Calculations on BaSr3Mg2P4 (space group Cm) with rev-vdW-DF2 yield a calculated band gap of 1.16 eV.